At the GGA-PBEsol level, the (001) surface of Co2SnGe in P2_1/c, no. 14 (8.1 Å thick film) shows a D(E) averaged from about 0.2 eV below to about 0.2 eV above EF of 1.055 states/eV per atom.
At the optPBE-vdW level, TiMnFePt in F-43m shows a D(E) averaged from about 0.2 eV below to about 0.2 eV above EF of 0.494 states/eV per atom, a ⟨vF⟩ of 2.992 10⁵ m/s, a spin polarization around the Fermi energy of 33.70 % and a largest single-site spin moment (m_max) of 3.292 μ_B.
According to r²SCAN, a slab model of the (100) surface of SnTe5 (~11 Å thick) (remark: doubtful) has a D(E) averaged from about 0.2 eV below to about 0.2 eV above EF of 0.472 states/eV per atom.
At the GGA-PBEsol level, the (110) surface of SrAg2Al2 in P4/nmm, no. 129 (6.6 Å thick film) (remark: doubtful) shows a D(E) averaged from about 0.2 eV below to about 0.2 eV above EF of 0.570 states/eV per atom.
According to r²SCAN, the (001) surface of HfNb2Ge in Cmcm, no. 63 (4.1 Å thick film) has a D(E) averaged from about 0.2 eV below to about 0.2 eV above EF of 1.023 states/eV per atom.
According to GGA-PBEsol, the (100) surface of EuAu2Ge2 in I4/mmm, no. 139 (4.4 Å thick film) (remark: doubtful) has a D(E) averaged from about 0.2 eV below to about 0.2 eV above EF of 1.222 states/eV per atom.
At the WC level, the (010) surface of La2NiAu2 in C2/m (8.0 Å film) shows a D(E) averaged from about 0.2 eV below to about 0.2 eV above EF of 0.687 states/eV per atom.
At the r2SCAN-L level, Ag2CuIn4 in C2/m, no. 12 shows a D(E) averaged from about 0.2 eV below to about 0.2 eV above EF of 0.381 states/eV per atom.
According to HISS, a (010) film of CrIrNi (about 8 Å thick (on the ordered crystal's own axes)) has a D(E) averaged from about 0.2 eV below to about 0.2 eV above EF of 0.509 states/eV per atom.
According to DFT-LDA, the (10-11) surface of ScCo6Ge4Si2 in P6/mmm, no. 191 (11.2 Å thick film) has a D(E) averaged from about 0.2 eV below to about 0.2 eV above EF of 0.690 states/eV per atom.
According to r²SCAN, a slab model of the (010) surface of Ti5TaCo6 (around 12 Å thick, {110} surface in the parent cubic setting, substitutional Pt on the outermost Co sites) has a D(E) averaged from about 0.2 eV below to about 0.2 eV above EF of 0.656 states/eV per atom, a spin polarization around the Fermi energy of 59.38 % and a largest single-site spin moment (m_max) of 1.475 μ_B.
According to vdW-DF-cx, the (010) surface of Sr2Ir2Si in C2/c, no. 15 (9.2 Å thick film) has a D(E) averaged from about 0.2 eV below to about 0.2 eV above EF of 0.606 states/eV per atom.
According to HSE, a slab model of the (110) surface of Ta4Nb4Mo (film thickness ~14 Å, plane indexed on the ordered lattice, V replacing the outermost Nb atoms) has a D(E) averaged from about 0.2 eV below to about 0.2 eV above EF of 1.072 states/eV per atom.
According to optB88-vdW, MnAu2Sn6 in Immm, no. 71 has a D(E) averaged from about 0.2 eV below to about 0.2 eV above EF of 0.529 states/eV per atom, a spin polarization around the Fermi energy of -13.58 % and a largest single-site spin moment (m_max) of 2.906 μ_B.
At the HSEsol level, a sheet of MnFeS2 in P-4m2 (4 layers) shows a D(E) averaged from about 0.2 eV below to about 0.2 eV above EF of 0.334 states/eV per atom, a spin polarization around the Fermi energy of 96.88 % and a largest single-site spin moment (m_max) of 3.896 μ_B.
According to r²SCAN, a (100) film of Ba2In3Bi2 (about 12 Å thick (on the ordered crystal's own axes), with Sb for the outermost Bi) has a D(E) averaged from about 0.2 eV below to about 0.2 eV above EF of 0.436 states/eV per atom.
According to WC, a slab model of the (110) surface of AuZn2Ga (thickness of about 7 Å, with substitution of the outermost Au by Ni) (remark: doubtful) has a D(E) averaged from about 0.2 eV below to about 0.2 eV above EF of 0.449 states/eV per atom.
At the vdW-DF3-opt1 level, W5RuPt4 in P4/mmm, no. 123 shows a D(E) averaged from about 0.2 eV below to about 0.2 eV above EF of 0.627 states/eV per atom.
According to HSE, Co3CuAl2 in P4mm, no. 99 has a D(E) averaged from about 0.2 eV below to about 0.2 eV above EF of 0.330 states/eV per atom, a spin polarization around the Fermi energy of -30.04 % and a largest single-site spin moment (m_max) of 1.800 μ_B.
At the DFT-LDA level, a sheet of ZrReS4 in C2/m (2 layers) shows a D(E) averaged from about 0.2 eV below to about 0.2 eV above EF of 0.391 states/eV per atom.
According to r²SCAN, HfZr5In4 in P4/mmm, no. 123 has a D(E) averaged from about 0.2 eV below to about 0.2 eV above EF of 0.720 states/eV per atom.
At the GGA-PBEsol level, the (10-10) surface of Y3PtPd2In3 in P-62m, no. 189 (13.1 Å thick film) (remark: doubtful) shows a D(E) averaged from about 0.2 eV below to about 0.2 eV above EF of 0.719 states/eV per atom.
At the DFT-LDA level, a (0001) film of NiCu2Al2 (about 10 Å thick (on the ordered crystal's own axes), with In for the outermost Al) shows a D(E) averaged from about 0.2 eV below to about 0.2 eV above EF of 0.594 states/eV per atom.
At the r²SCAN level, the (11-20) surface of Hf2AsP in P6_3/mmc, no. 194 (7.4 Å thick film) shows a D(E) averaged from about 0.2 eV below to about 0.2 eV above EF of 0.486 states/eV per atom.
According to rMS-RPBEl, TaPt2 in I4/mmm, no. 139 has a D(E) averaged from about 0.2 eV below to about 0.2 eV above EF of 0.398 states/eV per atom and a ⟨vF⟩ of 5.205 10⁵ m/s.
According to SG4, the (110) surface of Nb5Pt4Cu in P4/mmm, no. 123 (7.9 Å thick film) (remark: doubtful) has a D(E) averaged from about 0.2 eV below to about 0.2 eV above EF of 1.095 states/eV per atom.
According to vdW-DF3-opt1, the (101) surface of YCu4Zn2 in I4/mmm, no. 139 (11.6 Å thick film) has a D(E) averaged from about 0.2 eV below to about 0.2 eV above EF of 0.508 states/eV per atom.
At the r2SCAN+SOC level, the (11-20) surface of Hf2InC in R3m, no. 160 (9.8 Å thick film) shows a D(E) averaged from about 0.2 eV below to about 0.2 eV above EF of 0.644 states/eV per atom.
At the SOGGA level, Ta4GaGeC2 in P-6m2, no. 187 shows a D(E) averaged from about 0.2 eV below to about 0.2 eV above EF of 0.362 states/eV per atom.
According to DFT-LDA, the (100) surface of Y5SiSe5 in C2/m (12.1 Å film) has a D(E) averaged from about 0.2 eV below to about 0.2 eV above EF of 0.296 states/eV per atom.
At the GGA-PBEsol level, the (10-10) surface of Ti2N in P-31m (11.8 Å film) shows a D(E) averaged from about 0.2 eV below to about 0.2 eV above EF of 0.787 states/eV per atom.
At the r²SCAN level, the (100) surface of BaAuIn2Ge in I4mm, no. 107 (4.7 Å thick film) shows a D(E) averaged from about 0.2 eV below to about 0.2 eV above EF of 0.510 states/eV per atom.